SiO2(101) (α-cristobalite) with a surface F density of 4.9 nm⁻², recoil ejection of F from the surface, PKA: outermost F with 1 F–Si bond to the surface, E_PKA = 8.315 eV, direction: outward normal, cell: 1.63 nm², temperature: 0 K, one trajectory / r2SCAN molecular dynamics / mag. moment on the F (atomic spheres, 6.14 fs) 0.00 μ_B / mag. moment on the F (atomic spheres, 13.64 fs) 0.00 μ_B / mag. moment on the F (atomic spheres, 23.45 fs) 0.41 μ_B / mag. moment on the F (atomic spheres, 33.95 fs) 0.58 μ_B / mag. moment on the F (atomic spheres, 49.29 fs) 0.60 μ_B / mag. moment on the F (atomic spheres, 66.99 fs) 0.62 μ_B